When Ca4ZnTe4S (No. 71) is calculated with PET-MAD-S 1.6 (machine-learned potential), the ΔEf is -1.64 eV atom⁻¹.

When BeGa2Te4 (I-4) (+2% biaxial strain in the (001) plane) is calculated with HLE17 (remark: doubtful: the result may have an error that comes from the set-up or the analysis), the direction-averaged hole mass mh (harmonic mean) is 0.392 m_e.

When TlBr2I (No. 194) is calculated with SevenNet-l3i5 (machine-learned potential) (remark: without LO-TO splitting), the highest phonon wavenumber at q = 0 (without LO–TO splitting) is 189 1/cm.

When Ba2NiN2 (No. 139) is calculated with optB88-vdW, the total magnetic moment per atom is 0.40 Bohr magnetons per atom.